HfMoO5 (hafnium molybdenum oxide) in I4mm / PET-OMat-S (machine-learned potential) / volume 19.4 Å³/atom